DFT results

La4GaN5 [Cmc21, #36] / HSE06 / calculated Eg^dir: 2.00 eV / calculated band gap including spin-orbit coupling: 1.99 eV
Rh3Nb4O14 [P42/mnm, #136] / r2SCAN / net magnetization: 0.00 μB per atom
ordered Mg0.5Hg0.5S [P-4m2, #115] / r2SCAN / ε∞ (r2SCAN): 7.20
PbMg39O40 [Fmmm, #69] / r2SCAN / volumetric mass density: 3.93 g cm⁻³ / energy relative to the most stable decomposition products: 50 meV per atom / cohesive energy Ec: 5.18 eV/atom
Cs7GeAs7S15 [P1, #1] / r2SCAN+rVV10 / calculated band gap: 2.19 eV
Cu2WO4 [P-1, #2] / r2SCAN+U+rVV10 / elastic shear modulus: 28 GPa / Young's modulus: 74 GPa
Mg23ZnSb4As4N8 [Amm2, #38] / r2SCAN / bulk modulus B0: 90 GPa
Li2ZnF4 [P4122, #91] / r2SCAN / volumetric mass density: 3.59 g cm⁻³ / energy relative to the most stable decomposition products: 7 meV per atom